First-principles data

Calculations on tetragonal CdHgSe8Si2Tl4 (P-42m) with r²SCAN yield a ΔH_f of -0.54 eV/atom.
With TM, we obtain for hexagonal PuSb (P63/mmc) a ΔH_f of -0.71 eV/atom. Experimentally, PuSb (Fm-3m) has a formation enthalpy of -150 kJ/mol, or -0.77732 eV/atom (298 K).
Calculations on orthorhombic BaCuP2Sr (Cmc21) with r²SCAN yield a ΔH_f of -0.92 eV/atom.
Calculations on orthorhombic Ba2In9SrZn3 (Fmm2) with PBEsol yield a ΔH_f of -0.37 eV/atom.